{"compound": "Sc2HfMn intermetallic", "space_group": "P4/mmm", "method": "r2SCAN", "remark": "doubtful: it relaxed to a cell whose proportions differ from the given one's by over 8%", "energy of formation [eV/atom]": 0.04}
{"compound": "BaPtInSn2 intermetallic", "space_group": "Imm2", "method": "r²SCAN+D3(BJ)+SOC", "energy of formation [eV/atom]": -0.73}
{"compound": "BaCaZnSn intermetallic", "space_group": "F-43m", "method": "SCAN+rVV10", "remark": "doubtful: it includes the strain energy of another functional's geometry", "energy of formation [eV/atom]": -0.51}
{"compound": "rubidium osmium fluoride RbOsF6", "space_group": "R-3m", "method": "PBEsol", "energy of formation [eV/atom]": -2.17}
{"compound": "CsRbLi2TiSe4", "space_group": "P2", "method": "optB86b-vdW", "remark": "doubtful: it includes the strain energy of another functional's geometry", "energy of formation [eV/atom]": -1.33}
{"compound": "calcium manganese carbide Ca3MnC4", "space_group": "C2/m", "method": "optB88-vdW", "remark": "doubtful: it includes the strain energy of another functional's geometry", "energy of formation [eV/atom]": -0.14}
{"compound": "SrScNiAs2", "space_group": "I-4m2", "method": "r²SCAN+rVV10", "energy of formation [eV/atom]": -1.05}
{"compound": "CsAsSTe", "space_group": "R3m", "method": "GAM", "energy of formation [eV/atom]": -0.25}
{"compound": "Mg3HgRhNi intermetallic", "space_group": "C2", "method": "PBEsol", "energy of formation [eV/atom]": -0.25}
{"compound": "TlPbTeBr", "space_group": "R3m", "method": "rSCAN", "energy of formation [eV/atom]": -0.74}
{"compound": "cesium rubidium gold hydride CsRbAu2H6", "space_group": "I-4m2", "method": "PBEsol", "energy of formation [eV/atom]": -0.22}
{"compound": "barium copper selenide BaCu2Se2", "space_group": "P-3m1", "method": "LDA", "energy of formation [eV/atom]": -0.85}
{"compound": "BeAg2GeTe4", "space_group": "I-42m", "method": "HSE06", "energy of formation [eV/atom]": -0.19}
{"compound": "YScF6", "space_group": "Fm-3m", "method": "MS-B86bl", "energy of formation [eV/atom]": -3.94}
{"compound": "KB3S5", "space_group": "P1", "method": "r²SCAN+D3(BJ)", "energy of formation [eV/atom]": -0.81}
{"compound": "cubic barium fluoride", "system": "CaF2-type starting structure", "method": "MS2", "remark": "doubtful: it includes the strain energy of another functional's geometry", "energy of formation [eV/atom]": -3.82, "experimental value": "formation enthalpy = -287.7 kcal/mol, or -4.1586 eV/atom"}
{"compound": "Cd2MgS3", "space_group": "P63mc", "method": "WC", "remark": "doubtful: it includes the strain energy of another functional's geometry", "energy of formation [eV/atom]": -0.90}
{"compound": "strontium phosphide SrP", "space_group": "P-6m2", "method": "HSE06", "remark": "doubtful: it includes the strain energy of another functional's geometry", "energy of formation [eV/atom]": -1.10}
{"compound": "TaSn3S4Se4", "space_group": "P3m1", "method": "r²SCAN+D3(BJ)", "energy of formation [eV/atom]": -0.62}
{"compound": "Sr2PdGa3 intermetallic", "space_group": "P-6m2", "method": "SevenNet-0 (machine-learned potential)", "energy of formation [eV/atom]": -0.58}
{"compound": "Y2Fe2BC", "space_group": "Imma", "method": "LDA", "remark": "doubtful: it includes the strain energy of another functional's geometry", "energy of formation [eV/atom]": -0.42}
{"compound": "CsHI2", "space_group": "I4/mcm", "method": "PBEsol+D3(BJ)", "energy of formation [eV/atom]": -1.30}
{"compound": "gallium niobate (GaNbO4)", "space_group": "F-43m", "method": "r2SCAN", "energy of formation [eV/atom]": -2.44}
{"compound": "indium gallium aluminum antimonide InGa3Al4Sb8", "space_group": "R3m", "method": "PET-OMat-S (machine-learned potential)", "energy of formation [eV/atom]": -0.13}
{"compound": "CuAgCdSnS2Se2", "space_group": "P1", "method": "HSE06", "energy of formation [eV/atom]": -0.47}
{"compound": "ReInAl2 intermetallic", "space_group": "I4/mmm", "method": "HSE06", "energy of formation [eV/atom]": 0.12}
{"compound": "TiCo4Au intermetallic", "space_group": "F-43m", "method": "r2SCAN", "remark": "doubtful", "energy of formation [eV/atom]": -0.16}
{"compound": "AgSbAsF12", "space_group": "P1", "method": "r2SCAN", "remark": "doubtful: it includes the strain energy of another functional's geometry", "energy of formation [eV/atom]": -2.13}
{"compound": "Ti3S3Se2Te", "space_group": "Cm", "method": "r²SCAN+SOC", "remark": "doubtful: it includes the strain energy of another functional's geometry", "energy of formation [eV/atom]": -1.33}
{"compound": "cadmium tin lead arsenide Cd2SnPbAs4", "space_group": "I-42m", "method": "r2SCAN", "energy of formation [eV/atom]": -0.12}
{"compound": "tin germanide SnGe7", "space_group": "I-42m", "method": "PBEsol", "energy of formation [eV/atom]": 0.02}
{"compound": "VPd2Cu", "space_group": "P4/mmm", "method": "r2SCAN", "energy of formation [eV/atom]": -0.19}